DFT-PBEsol predicts that the (101̄0) surface of C14 LuMg₂ (P6₃/mmc) (5.1 Å film) has a surface energy of 0.97 J/m^2. DFT-r2SCAN gives the (100) surface of VRh (Cmmm) (11.5 Å film) an average nearest-neighbor distance of 2.439 Å, a vertical distance between the film's topmost and bottommost nuclei of 10.75 Å and a minimum atomic pair distance r_min of 2.225 Å. DFT-HSE06 predicts that the point defect Si_Al in AlO₆Pb₂Ta (R3̄) (1 in 4) (remark: doubtful: it includes the strain energy of another functional's geometry) has a substitution energy of 3.64 eV. sX-LDA gives a (100) slab of Al₂AsInP₂ (about 8 Å thick (on the ordered crystal's own axes), with N for the outermost As) an electron affinity χ of 4.88 eV. rVV10 gives the point defect Bi_Hf in HfSe₂TaTe₂ (P2/m) (1 in 4) an average DOS within approximately ±0.4 eV of the Fermi level of 0.440 states/eV per atom. DFT-PBEsol predicts that the point defect V_Ga[0] (5-fold site) in CuGa₃La₂Zn₄ (P4̄m2) (30-atom cell, from the pure elements) has a ΔEf of 1.95 eV. r²SCAN+D3(BJ)-ATM gives AlAsB₃P₃ (Pm) a theoretical largest energy gap near the Fermi level of 0.471 eV and a theoretical E_LUMO − E_HOMO of 0.471 eV. HISS gives PdFe2Cu2Ni2 (P-1) a theoretical bandgap energy of 0.00 eV. PBEsol+DMFT predicts that the point defect Mg_Sc in InPd₄Sc₂Zn (R3̄m) (1 in 8) has a largest lasting magnetic moment of any d shell in the paramagnetic regime of 0.016 μ_B and a largest instantaneous d-shell magnetic moment of 0.692 μ_B. DFT-r2SCAN predicts that Ti substituting for Zr (site 1 of 2) in HfZr4C5 (C2/m) (1 in 12) has an a-axis length of 5.725 Å, a unit-cell edge length b of 3.305 Å, a c of 13.63 Å, a mean distance between the dopant and its 6 nearest neighbours of 2.289 Å and a relative change in mean atomic volume of -1.395 %. DFT-r2SCAN gives the (001) surface of K2IrO4 (C2/m) (5.8 Å film) an E_vac − E_VBM of 3.08 eV. DFT-HSE06 predicts that Br substituting for O in ZnAl2O4 spinel (Fd-3m) (1 in 16) (remark: doubtful: it includes the strain energy of another functional's geometry) has a substitution energy of 8.10 eV. DFT-r2SCAN predicts that the point defect Hᵢ[0] in AgBr₆Fr₂Lu (Fm3̄m) (30-atom cell) has a greatest distance moved by any host atom of 0.122 Å. DFT-PBEsol gives CuGe₂Mg₂Ni (Ibam) a lowest Γ-point phonon frequency excluding acoustic modes (imaginary reported as negative) of 73.50 1/cm. HISS predicts that a neutral In interstitial in Ca5In (P4/mmm) (24-atom cell) has an average DOS within approximately ±0.4 eV of the Fermi level of 0.670 states/eV per atom. DFT-HSE06 predicts that the (001) surface of AgClCs₂ (Cmcm) (14.6 Å film) (remark: doubtful: the gap is so narrow that the bands may be crossed or inverted) has a theoretical smallest direct gap of 0.143 eV.